formula & symmetry & functional & remark & net spin moment [μB per atom] \\
\hline
Ta2WAu & P4/nmm & GGA-PBEsol & - & 0.00 \\
CuMnS2 & R3m & r²SCAN & the magnetic order is undecided & 1.00 \\
KMg2BiTe & Pnma & HSE06+D3 & - & 0.00 \\
Nb6Ir2B9 & Fmmm & r²SCAN & - & 0.00 \\
KSrSb & F-43m & r2SCAN+rVV10 & - & 0.00 \\
CsK3AcBi3S8 & R-3m & r2SCAN+rVV10 & - & 0.00 \\
CsTaAs2 & C2/c & r2SCAN+rVV10 & - & 0.00 \\
CsSc16N16 & I-42m & r²SCAN & - & 0.00 \\
RbSiF5 & P21/c & r2SCAN+rVV10 & - & 0.00 \\
ordered Mg0.75Cd0.25O & Pmmm & r²SCAN & - & 0.00 \\
BiAs3O6 & P4332 & GGA-PBEsol & - & 0.00 \\
Mo6Ni3GeN2 & C2 & r²SCAN & - & 0.00 \\
MoB2O6 & C2 & r²SCAN & - & 0.00 \\
RbHf12B27 & P6/mmm & r²SCAN & - & 0.00 \\
Be2GaAlSbAsTe2 & R3m & r2SCAN+rVV10 & - & 0.00 \\
Y4Cu2Te3 & P-3m1 & r²SCAN & - & 0.00 \\
InAl(BO3)2 & C2 & r²SCAN & - & 0.00 \\
LiAsO3 & C2/c & HSEsol & - & 0.00 \\
Ta11CrGe24 & C222 & r²SCAN & - & 0.07 \\
Hf8In4N5 & R-3m & r²SCAN & - & 0.00 \\
Cs2K3Mg4F13 & I4/mmm & r2SCAN+rVV10 & - & 0.00 \\
Zr2GeSeS4 & P3m1 & HSE06 & - & 0.00 \\
BaCu2O4 & P4/mnc & r²SCAN & - & 0.00 \\
La5CeTaN8 & Immm & r²SCAN & - & 0.00 \\